{"formula": "near-interface V_C at SiO2/4H-SiC(1-100)", "case": "2.0 Å into the 4H-SiC from interface 1, at a site bonded to 4 Si", "xc": "hybrid DFT (HSE06)", "remark": "one site in one model; this method missed its lab check", "thermodynamic charge-state transition energy (0/-2) measured from the valence band top of 4H-SiC [eV]": 2.89, "(0/-2) level below E_C of 4H-SiC [eV]": 0.25, "Fermi level above the amorphous SiO2 VBM at which charge states 0 and -2 have equal formation energy [eV]": 5.04, "energy from the 0/-2 transition level up to the amorphous SiO2 CBM [eV]": 2.43}